DFT results

At the r2SCAN on HSE06 geometries level, an Y substitutional on Al (YAl) in Al1 N1 (charge +1, spin 1/2, about Cs symmetry, nucleus: Al with 4 N at 1.85 to 1.96 Å, 1.96 Å from the atom with the most spin) (remark: the isotropic part lacks core polarization) shows an isotropic component of the aluminum-27 hyperfine interaction of -18.8 MHz and a ²⁷Al anisotropic hyperfine constant b (A∥ = a + 2b) of 0.65 MHz.
At the PBEsol on HSE06 geometries level, the La–La complex (LaAl–LaAl) in corundum (Al2O3) (charge +1, spin 1/2, about C1 symmetry, nucleus: Al with 6 O at 1.80 to 2.01 Å, 1.96 Å from the atom with the most spin) (remark: the isotropic part lacks core polarization) shows an isotropic component of the aluminum-27 hyperfine interaction of -11.6 MHz and a ²⁷Al anisotropic hyperfine constant b (A∥ = a + 2b) of 0.56 MHz.